Simulation summary

| crystal | symmetry | case | theory | result |
|---|---|---|---|---|
| B2CeNi5 | Immm | - | r2SCAN | density 8.45 g/cm³; energy above competing phases 39 meV/atom; cohesive energy 5.34 eV/atom; states at Fermi level 0.54 per eV per atom |
| AlCa16O48Sn14Ta | P-1 | no spin | r2SCANh | density 5.62 g/cm³ |
| Cu2HgSe2SiTe2 | C2 | - | r2SCAN | density 6.34 g/cm³; energy above competing phases 35 meV/atom; cohesive energy 3.05 eV/atom |
| Cd8P32PdSi16Zn7 | I-4 | - | r2SCAN | density 3.76 g/cm³; energy above competing phases 30 meV/atom; cohesive energy 3.54 eV/atom |
| O64Sr24TaV15 | R3m | - | r2SCAN | density 4.59 g/cm³; energy above competing phases 8 meV/atom; cohesive energy 6.04 eV/atom |
| Ti3CAs | Cmcm | - | r2SCAN | density 5.59 g/cm³; energy above competing phases -44 meV/atom; cohesive energy 5.94 eV/atom; states at Fermi level 0.46 per eV per atom |
| BaLaAuS3 | Pnma | - | r2SCAN | density 5.19 g/cm³; energy above competing phases 87 meV/atom; cohesive energy 4.88 eV/atom |
| Al2Pd5Pt5 | C2/m | - | r2SCAN | density 14.62 g/cm³; energy above competing phases 27 meV/atom; cohesive energy 5.14 eV/atom; states at Fermi level 0.70 per eV per atom |